| Formula | Space group | System | Functional | Result |
|---|---|---|---|---|
| tetragonal intermetallic Nb$_2$FeIr | P4/mmm, tetragonal | - | MN15-L | average DOS within approximately ±0.2 eV of the Fermi level 0.959 states/eV per atom; average Fermi velocity 4.288 10⁵ m/s; spin polarization around the Fermi energy -21.76 %; highest spin moment of any atom 2.926 Bohr magnetons |
| orthorhombic MgTi$_3$Ir$_2$NiIn$_2$ | Amm2, orthorhombic | - | DFT-r2SCAN | average DOS within approximately ±0.2 eV of the Fermi level 0.450 states/eV per atom; G$_H$ 61.21 GPa; VRH Young's modulus 161.7 GPa; Poisson's ratio (Voigt–Reuss–Hill average) 0.321; isotropic aggregate V$_P$ 4.934 km/s; polycrystalline transverse sound velocity 2.534 km/s |
| CoPtAuAgSn4 | Cm | on the lattice of CoNiAuAgSn4 | DFT-r2SCAN | average DOS within approximately ±0.2 eV of the Fermi level 0.449 states/eV per atom |
| tetragonal intermetallic TaNi$_4$Al$_5$ | P4/mmm, tetragonal | +1.5% biaxial (001) strain at constant perpendicular cell length | LAK | average DOS within approximately ±0.2 eV of the Fermi level 0.408 states/eV per atom |
| BaAg2As2 | I4/mmm | - | TPSS | average DOS within approximately ±0.2 eV of the Fermi level 0.397 states/eV per atom |
| hexagonal intermetallic Ti$_3$Co$_2$Cu$_3$ | P$\bar{6}$2m, hexagonal | - | DFT-PBEsol | average DOS within approximately ±0.2 eV of the Fermi level 0.648 states/eV per atom |
| hexagonal intermetallic Au$_2$InGa$_2$ | P6$_3$/mmc, hexagonal | +1% uniaxial deformation along [0001] | DFT-r2SCAN | average DOS within approximately ±0.2 eV of the Fermi level 0.308 states/eV per atom; ΔE vs. the undeformed cell 0.760 meV/atom; uniaxial stress (tension positive) 1.268 GPa |
| TiRuCo2Si5 | P3m1 | - | DFT-r2SCAN | average DOS within approximately ±0.2 eV of the Fermi level 0.275 states/eV per atom |